Q: What does r2SCAN+rVV10 give for the reaction OH* + Hthd → thd* + H2O (Hthd = 2,2,6,6-tetramethyl-3,5-heptanedione (enol)) on a-Al2O3 with an OH site density of 7.2 sites/nm² (in-plane cell area 2.22 nm²) (remark: one patch of a glass that a learned potential made; the slab has a lower form)?
A: The q_Bader of the reacting Al atom at the transition state is 2.60 e and the q_Bader of the reacting H atom at the transition state is 0.66 e.